DFT results

With r2SCAN, we obtain for the recoil ejection of Hf from the surface of hydroxylated (001) surface of monoclinic HfO$_{2}$ with 7.6 bridging OH per nm² (kick along the outward normal to the Hf atom, which has 6 Hf-O bonds to the surface and lies 1.70 Å below the highest atom, 1.06 nm² cell at 0 K) a mean length of its Hf-O bonds to the surface (before the kick) of 2.09 Å, a Bader charge of the kicked Hf (before the kick) of 2.59 e and a mean Bader charge of the O bonded to it (before the kick) of -1.31 e.